Computed values

According to PET-MAD-S 1.6 (machine-learned potential), In4Al3P2As5 (R3m, #160) has a lowest optical-branch frequency at the BZ center (negative for an imaginary mode) of 29.27 1/cm.